Computed values

[LAK ΔSCF on r²SCAN geometries] a-InGaZnO (In:Ga:Zn = 2:1:2), O atom (of a hydroxyl; neighbours Ga at 1.82 Å (which has 4 O), Zn at 1.99 Å (4 O); H at 1.000 Å; 1.0 Å from the defect) at interstitial H (charge -1; as a hydroxyl; nearest metals Ga at 2.3 Å, Zn at 2.4 Å, In at 2.9 Å, Zn at 3.1 Å and In at 3.3 Å) (remark: a learned potential made the glass; the structure isn't a minimum in HSE06; metals trap two of the electrons, and in HSE06 such forms are almost never as stable as charge +1; includes a lasting rearrangement of the glass; without the cell's charged background, about 0.2 eV higher per unit of positive charge): core-level O 1s binding-energy shift (relative to its element's mean in the defect-free film) = 1.31 eV
[r²SCAN with HSE06 band edges] zinc-blende cadmium sulfide [F-43m], Au substituting for Cd (AuCd), dopant-favourable growth limit, (Δμ_Au, Δμ_Cd) = (-0.08, -1.44) eV with respect to the elements (remark: an unsure finite-size correction; not checked against measurements): formation energy with Fermi level at valence band top (charge +3) = 1.20 eV
[harmonic transition-state theory on RPBE//rev-vdW-DF2] reaction ZrCpCl3* → ZrCpCl2* + Cl* on Al-terminated D023-ZrAl3(110): log10 of the forward rate constant in s⁻¹ (200 °C) = 11.9, log10 of the forward rate constant in s⁻¹ (300 °C) = 12.1, log10 of the forward rate constant in s⁻¹ (400 °C) = 12.2, log10 of the backward rate constant in s⁻¹ (300 °C, per site at unit coverages) = 6.1, log10 of the reaction probability per collision from the gas (300 °C) = -5.6
[HISS] interstitial H in amorphous In-Ga-Zn oxide (In:Ga:Zn = 4:1:1), 174-atom sample no. 4, Fermi level at the conduction band minimum, against ½H2 (remark: a learned potential made the glass; not checked against measurements): formation energy at the most stable site (charge -1, as a hydroxyl beside two trapped electrons) = -0.14 eV
[rev-vdW-DF2] reaction Ti(CH3CH(CH3)O)3* → Ti(CH3CH(CH3)O)2* + CH3CH(CH3)O* on Si/Ti-terminated Ti5Si3(0001) (remark: this method missed its lab check; the program warned about an electronic state): activation barrier from the adsorbed reactant = 0.58 eV
[ωB97M-V//ωB97X-D3(BJ)] reactant complex of the gas-phase protolysis Ti(N(CH3)2)4 + CH3CH(CH3)OH → Ti(CH3CH(CH3)O)(N(CH3)2)3 + HN(CH3)2, singlet state (remark: not checked against measurements): enthalpy at 298 K relative to the separated reactants = -31.0 kJ/mol
[PBEsol ΔSCF on r²SCAN+rVV10 geometries] hydroxylated m-HfO2(-111) with terminal and bridging OH coverages of 2.3 and 2.3 nm⁻², surface Hf atom (bonded to 6 O, and to Cl of the adsorbate; 1.5 Å below the adsorbate-free surface's top heavy atom) beside intact adsorbed GeCl4, surface concentration Γ = 0.76 nm⁻² (remark: its lab check passed, but had no case like this; at best metastable, as a reacted form is lower; less sure for a transition metal in a compound): core-level Hf 4f7/2 binding-energy shift (relative to the substrate's own line) = 0.27 eV
[DFT-HSE06] normal Si-O bond in the near-interface region of SiO2 on Si-strained Si0.5Ge0.5(001), 0.6 Å into the Si0.5Ge0.5 from interface 1, total charge 0, reaction: Si-O + HF → Si-F + H-O (remark: one path at one site in one model; not checked against measurements): forward barrier = 1.00 eV, reverse barrier = 0.47 eV, reaction energy (final less initial state) = 0.52 eV
[DFT-PBEsol] adsorbate-free Mo(110), band of the symmetric Mo-C stretch of CH2 bonded to C and three Mo (mixed with the skeletal bend at CH2 bonded to C and three Mo; skeletal bend at Mo bonded to C and 10 Mo; one mode per cell) at the reacting site before the step Et* → CH2=CH2* + H* (earlier: Et is adsorbed alone), slab model with a cell area of 1.1 nm²: mean length of the stretching bonds = 2.250 Å
[r²SCAN on HSE06 geometries] bixbyite indium oxide [Ia-3], O interstitial neighboring Zr substituting for In (O_i–Zr_In), charge 0, spin 1/2, on the In site with 6 O at a mean 2.19 Å, about C1 symmetry, nucleus: In with 6 O at 2.12 to 2.27 Å, 2.59 Å from the atom with the most spin (remark: this charge is never the stable one; the isotropic part lacks core polarization): isotropic ¹¹⁵In hyperfine coupling a = -81.5 MHz, axial ¹¹⁵In hyperfine coupling b (A∥ = a + 2b) = 2.42 MHz
[DFT-r2SCAN] non-crystalline Ga2O3, Ga atom (bonded to 5 O; 2.85 Å from the defect) at interstitial H (charge -1; as H on metal; nearest metals Ga at 1.6 Å, Ga at 2.8 Å, Ga at 2.9 Å, Ga at 3.0 Å and Ga at 3.2 Å) (remark: such values missed their lab check; a learned potential made the glass; usually not the lowest form at this charge): quadrupole coupling C_Q of ⁷¹Ga = 14.6 MHz, field-gradient asymmetry η = 0.48
[rev-vdW-DF2//r²SCAN+rVV10] initially bare diamond(100), with symmetric dimers (2×1), after adsorbing 4.0 HCl per nm², reaction HCl(g) → HCl(surface, split or whole), in-plane supercell area: 1.01 nm2 (remark: r2SCAN+rVV10 missed its lab check on metals; r2SCAN+rVV10's magnetism here may be an artefact): mean reaction energy (from zero up to this coverage) = -3.30 eV, mean reaction energy (from 1.0 per nm² up to this coverage) = -3.31 eV
[ωB97M-V/SMD//B3LYP-D4 with 12 explicit outer waters plus a DLPNO-CCSD(T) correction found without them] exchange equilibrium [Hf(OH)6]^2- + C6H5NO2 <=> [Hf(C6H4NO2)(OH)5]^2- + H2O in aqueous medium, ligand, in any protonation state: picolinate (remark: not checked against measurements, and ωB97M-V/SMD's mean absolute error on binding constants is 2.5 log units; a structure keeps a stray imaginary mode): log10 of the equilibrium constant at 25 °C = 6.0
[r²SCAN-D4/SMD//B3LYP-D4 with 12 explicit outer waters] the aqueous equilibrium [Pt(H2O)4]²⁺ + Br⁻ ⇌ [PtBr(H2O)3]⁺ + H2O (remark: the same calculation in ωB97M-V/SMD missed its lab check; the method's mean absolute error on like measurements is 2.9 log units): log10 of the binding constant at 25 °C = 4.2
[RPBE on rescaled r²SCAN geometries] Al3Sc (scandium trialuminide) [Pm-3m], Br at an interstitial site (Br_i), most stable, Br replaces an Al atom and kicks it out, 9 Al and 4 Sc around Br, host Al displaced off lattice sites, Br chemical potential from Br2 molecules in the gas phase (remark: not checked against measurements): solution energy (without zero-point energy) = 4.20 eV, solution energy (with zero-point energy from r2SCAN) = 4.21 eV
[r²SCAN+rVV10] Ru(0001), with a full layer of H in fcc hollows, surface Ru atom (bonded to 2 H and 9 Ru; level with the adsorbate-free surface's top heavy atom) beside intact adsorbed CF2, coverage 0.99 per nm² (remark: at best metastable, as a reacted form is lower; a bond of the surface opens): shortest bond length Ru-H = 1.93 Å, longest bond length Ru-H = 1.94 Å, shortest bond length Ru-Ru = 2.56 Å, longest bond length Ru-Ru = 2.72 Å
[r²SCAN+rVV10] otherwise H-terminated Ge(110), band of the Ge-H stretch of GeH bonded to three Ge (2 modes per cell) beside the reacting site before the step BH3(g) → BH2* + H* (at two bonded surface atoms (bare Ge and bare Ge)), slab model with a cell area of 1.4 nm² (remark: not checked against measurements): infrared intensity (per cell, field normal to the surface) = 35 km/mol
[r²SCAN with a full core hole] amorphous oxide of In and Zn in the atomic ratio 1:1, O atom (neighbours Zn at 1.98 Å (which has 4 O), In at 2.15 Å (5 O), In at 2.16 Å (5 O), Zn at 2.20 Å (5 O)), pristine, quenched model 6, 1 eV broadening, energies calibrated against the measured ZnO peak (remark: not checked against measurements; a learned potential made the glass): peak cross-section of the O K-edge absorption (1st of 2 peaks) = 0.69 Mb, peak cross-section of the O K-edge absorption (2nd of 2 peaks) = 1.02 Mb
[DD-RSH-CAM] rutile GeO2 [P42/mnm], Ba on Ge's site: distance from the Ba atom to its nearest neighbour, O (charge +1) = 2.19 Å, displacement of the Ba atom from the lattice site (charge +1) = 0.41 Å, distance from the Ba atom to its nearest neighbour, O (charge 0) = 2.17 Å, displacement of the Ba atom from the lattice site (charge 0) = 0.50 Å, distance from the Ba atom to its nearest neighbour, O (charge -1) = 2.16 Å, displacement of the Ba atom from the lattice site (charge -1) = 0.49 Å
[DFT-HSE06] diamond cubic silicon, F at an interstitial site neighboring a substitutional S impurity (F_i–S_Si), charge 0, spin 1/2, about Cs symmetry, nucleus: S with 3 Si at 2.31 Å and 1 F at 2.47 Å, part of the defect, 2.31 Å from the atom with the most spin (remark: probably depends on the cell's size; sensitive to the k-mesh; the isotropic part lacks core polarization): isotropic ³³S hyperfine coupling a = 104 MHz, axial ³³S hyperfine coupling b (A∥ = a + 2b) = 3.50 MHz
[DFT (LDA)] alpha-PbO2-type polymorph of TiO2 with 1 neodymium and 1 tantalum co-substituted for titanium in every 16 formula units, lowest-energy config. found, stress σ = 0 (remark: the same calculation in r2SCAN+rVV10 missed its lab check; the rutile cell is partly reconstructed; the rutile cell can't hold a distortion that may lower it; the α-PbO2-type cell is partly reconstructed; these methods wrongly put other TiO2 phases below rutile; the α-PbO2-type cell's phonons weren't tested): energy relative to the rutile phase = -72.7 meV per formula unit
[PBEsol on r²SCAN+rVV10 geometries] zinc substituting for gallium at the 180-degree domain wall on (21-30) in wurtzite GaN, kinked IDB*, kink spacing 2½ cells, migrating by kink motion, charge state -1, one defect per 87 Å² of wall (remark: not checked against measurements; uncorrected for its images' field, which can attract the wall): barrier for the wall to step through the defect (easier direction) = 1.036 eV, barrier for the wall to step through the defect (harder direction) = 1.039 eV, highest overall climb for the wall to pass the defect (easier direction) = 1.198 eV, highest overall climb for the wall to pass the defect (harder direction) = 1.237 eV
[r²SCAN+rVV10//rev-vdW-DF2] reaction Rh(Cp)* → Rh* + (Cp)* on Rh(100) (remark: the same calculation in rev-vdW-DF2 missed its lab check): activation barrier from the adsorbed reactant = 0.53 eV
[PBE0-D3(BJ)/SMD//B3LYP-D4] breaking of the Ga-O bond in a cluster model of Ga2O3, Ga(OH)2(H2O)-OGa(OH)2(H2O), on reaction with H3PO4 in the aqueous phase, 3 additional explicit water molecules, 1 M etchant, pathway in which the metal first binds the incoming group (remark: this method missed its lab check; includes the metal's uptake of water; the metal may hold too few waters; forms with a further bridge, which can be much lower, were left out): Gibbs energy of the reactant complex relative to the separated reactants (25 °C) = -30.1 kJ/mol, Gibbs energy of the first transition state relative to the separated reactants (Ga-O forms, 25 °C) = -4.7 kJ/mol, Gibbs energy of the intermediate relative to the separated reactants (with the bond whole and a new group other than water on the metal, 25 °C) = -38.6 kJ/mol, Gibbs energy of the second transition state relative to the separated reactants (Ga-O breaks, 25 °C) = -23.6 kJ/mol